Simulation summary

InGaZnO4 quenched into the amorphous state at 270 K ps⁻¹, O atom (bonded to 1 In and 2 Ga; 3.08 Å from the defect) at an O vacancy holding one H (charge -1; as H on metal; the missing O was bonded to 2 In and 2 Zn; nearest metals Zn at 1.8 Å, In at 2.1 Å, Zn at 2.1 Å, In at 2.4 Å and Ga at 3.3 Å) / LAK on r²SCAN geometries (remark: such values missed their lab check; a learned potential made the glass; it may ionize in a larger cell; metals trap two of the electrons, and in HSE06 such forms are almost never as stable as charge +1) / ¹⁷O quadrupole coupling constant (C_Q) 4.64 MHz